1. α-quartz SiO2, B_{Si}–V_{O} center, net spin 0 μB at charge +1 and 1 μB at charge 0, in a metastable form at charge +1: HSE06 (remark: such values missed their lab check) spectral width of the emission at T = 0 K (h⁺ capture, initial q = 0) 0.75 eV
2. m-HfO2, point defect Au_{Hf}, net spin 1 μB at charge -4 and 0 μB at charge -5: HSE06 (remark: it has rearranged away from the named sites; one charge is never the lowest (negative U); an unsure charge correction; the host also self-traps holes; such values missed their lab check) spectral width of the emission at T = 0 K (h⁺ capture, initial q = -5) 0.45 eV